Calculated properties

Compound, Space group, System, Theory, Remark, Electron effective mass m* [mₑ]
tetragonal PbTiO3, P4mm, at 4 GPa, DFT-r2SCAN, doubtful, 0.81
Pb4Sn2Bi2O13, Imm2, -, DFT-PBE, -, 0.41